First-principles data

Q: What does HISS give for Cd5S3Te2 (I-4m2)?
A: The calculated energy gap is 1.70 eV.
As measured, CdS0.6Te0.4 (alloy) has an optical gap of 1.54 eV (film, direct allowed transition, Tauc plot).

Q: What does DFT-PBEsol give for FeCaS2O8 (C2/m, #12)?
A: The calculated energy gap is 0.19 eV.

Task: estimate the r²SCAN+D3(BJ)-ATM result for CClF3 (Cmc21).
Answer: calculated energy gap 7.18 eV

Q: What does DFT-r2SCAN give for ZnMgGe2As4 (Pc, #7)?
A: The calculated energy gap is 0.86 eV.